First-principles data

Formula & Space group & System & Theory & Result \\
\hline
BaAgP & #109 & - & r2SCAN+rVV10 & calculated E_gap 0.44 eV \\
AgCu2TaS4 & #121 & - & r2SCAN & energy above the convex hull 48 meV atom⁻¹; cohesion energy 4.43 eV per atom; crystal density 5.61 g/cm³; SOC-corrected formation energy -0.623 eV per atom \\
Rb2KNpO5 & #71 & Np-237 Mossbauer data & r2SCAN & chemical isomer shift of neptunium with respect to NpAl2 -82 mm/s; quadrupole coupling eQV_zz at the Np site -94.35 mm/s; V_zz at the Np nucleus -48.2 ×10²¹ V/m²; η_Q(Np) 0.08 \\
Ba(BrO3)2 (barium bromate) & #15 & - & r2SCAN & nearest-neighbour Br–O distance 1.65 angstrom; nearest-neighbour Ba–O distance 2.79 angstrom \\